Simulation summary

PET-OMat-S (machine-learned potential) run on trigonal Ge2 Ir2 La1 Mg1 [P-3m1], Zr substituting for La, 1 out of 6 finished: energy of substitution = 2.49 eV